Simulation summary

Calculations on the etch step *Ag + *Cl → AgCl(g) (the Ag is an adatom, and takes Cl from the terrace) on Ag(111) with a terrace Cl coverage of 0.9 nm⁻² (1.15 nm² supercell) with r²SCAN+rVV10 (remark: the saddle may be that of another motion) yield an interatomic Ag-Cl distance in the activated complex (bond made by the reaction) of 3.53 Å, an Ag–Cl separation at the saddle point (shortest of 3 bonds broken in the reaction) of 2.58 Å, a length of the longest of 3 scissile Ag-Cl bonds in the transition-state geometry of 3.27 Å and a lower bound on the barrier's imaginary frequency along the reaction coordinate at the transition state of 54 cm-1.